Calculated properties

Crystal	Symmetry	Functional	Volume [Å³ per atom]
rhombohedral Ga7N2P5	R3m, #160	GFN1-xTB (tight binding)	19.9
NaRhBr6	R-3	rMS-RPBEl	31.9